First-principles data

Q: What does DD-r2SCAN give for a ruthenium substitutional on zirconium in monoclinic ZrO2 (P21/c) (net spin 1 μB at charge -1 and 0 μB at charge -2) (remark: such barriers missed their lab check, and real ones can be far lower)?
A: The electron capture barrier Eb (classical, CCD, initial charge state q = -1) is 0.17 eV and the Marcus barrier height for electron trapping at the defect with charge -1 is 0.12 eV.

Task: estimate the PBEsol ΔSCF on r2SCAN+rVV10 geometries result for a Cl atom (bonded to 3 W of the surface) of reacted MoO2Cl2 (split into ClMoO2 (on W) and Cl (on W)) on pristine tungsten (110) substrate (coverage 0.88 per nm²) (remark: not checked against measurements; other products may be lower).
Answer: Cl 2p3/2 core-electron binding energy shift (ΔCEBE) relative to Cl bound to Mo in an isolated MoO2Cl2 molecule once the adsorbate-free substrate's work function is added -2.04 eV

Q: What does rev-vdW-DF2 give for SiCl3CH3 on the Si-terminated (110) surface of Mo5Si3?
A: The intramolecular C–H bond length of the adsorbed species is 1.10 Å, the intramolecular C–Si bond length of the adsorbed species is 1.85 Å and the maximum Si–Cl bond distance in the adsorbate is 2.06 Å.

Q: What does GGA-PBEsol give for monoclinic P21/c HfO2 with 6.25% cation-site Al doping and 1.56% of O sites vacant for charge compensation (clamped to the polar phase's (111) plane at +2% biaxial strain, in its own lowest orientation, one quasi-random Hf30Al2O63 cell) (remark: not checked against measurements)?
A: The average clamped static dielectric constant is 19.6, the out-of-plane static dielectric constant (constant strain, long axis ~55° and twofold axis ~55° from the film normal, normal inside the obtuse angle) is 19.3, the ⟨ε∞⟩ is 5.00, the smallest principal static relative permittivity, strain-clamped is 16.1, the intermediate principal static κ at fixed strain is 20.1 and the largest principal low-frequency dielectric constant, clamped (fixed strain) is 22.5.

Task: estimate the PBEsol on r2SCAN+rVV10 geometries result for an unsupported 10-cation-layer slab model of the rutile (P42/mnm) TiO2 (001) surface (2×2 cell, with 2 NH3 taken up on each face per 84 Å² cell) (remark: not checked against measurements; sensitive to the arrangement of H).
Answer: magnitude of the vacuum-level step across the film 0.00 eV

Task: estimate the r²SCAN result for a freestanding (110) thin film (t = 1.77 nm) of Ir (Fm-3m) (13 atomic layers).
Answer: geometry-optimised interlayer separation (layers 1 and 2 from the top) 1.170 Å, geometry-optimised interlayer separation (layers 2 and 3 from the top) 1.443 Å and geometry-optimised interlayer separation (layers 3 and 4 from the top) 1.351 Å

Task: estimate the transition-state theory on r2SCAN+rVV10 result for one CO2 molecule in amorphous SiO2 of low density (at one cell's bottleneck, in a ring of 9 Si and 9 O atoms, centred 2.34 Å from the nearest atom of the undisturbed glass, closest contact C to O 2.56 Å) (remark: not checked against measurements; the glass is a bond-switching model; may hold only below about 10^4 Pa; uncertain by an order of magnitude or more; a real film may be far more permeable).
Answer: log10 permeability coefficient (mol m⁻¹ s⁻¹ Pa⁻¹) for that cell at 25 °C, dilute gas -22.3

Task: estimate the r²SCAN result for Ca-Zr co-doped wurtzite GaN with 8.33% Ca and 8.33% Zr on the cation sites ((0001) film at +2% biaxial strain, one quasi-random Ga40Ca4Zr4N48 cell) (remark: not checked against measurements).
Answer: low-frequency dielectric constant for E ⊥ c, clamped cell 11.33 and static dielectric constant along c at fixed strain 13.28